First-principles data

At the HSE level, trigonal Sc2InN3 in P-3m1 shows a calculated VBM–CBM gap of 2.11 eV.

At the HSE level, cubic MgZrIrMn in F-43m shows a calculated VBM–CBM gap of 0.00 eV.

According to HSE, trigonal ordered Cd0.75Zn0.25Se0.625Te0.375 in P3m1 has a calculated VBM–CBM gap of 0.89 eV.

At the HSE level, Cs2O in Fm-3m shows a calculated VBM–CBM gap of 2.79 eV. In the lab, Cs2O (R-3m) shows a band gap of 2.0 eV (n-type).

At the HSE level, In3Ga3NAs5 in Pmm2 shows a calculated VBM–CBM gap of 0.00 eV.

At the PBE0 level, Sr4ZnCdBi4 in Cm shows a calculated VBM–CBM gap of 0.93 eV.

At the BEEF-vdW level, rhombohedral CS14 in R-3m (at 6 GPa) shows a calculated VBM–CBM gap of 2.31 eV.

According to SCAN, orthorhombic Ag3Al in Pmm2 has a calculated VBM–CBM gap of 0.00 eV.

According to GGA-PBEsol, rhombohedral CaCd2Zn2Se5 in R3m has a calculated VBM–CBM gap of 0.70 eV.

According to PBEsol+DMFT, MgY2Rh2 in Immm (at 3 GPa) has a calculated VBM–CBM gap of 0.00 eV.

According to optB88-vdW, rhombohedral BiSbSe3 in R3m (at 3 GPa) has a calculated VBM–CBM gap of 0.00 eV.

At the GGA-PBEsol level, monoclinic RbNa2SbSeS3 in Cm shows a calculated VBM–CBM gap of 1.91 eV.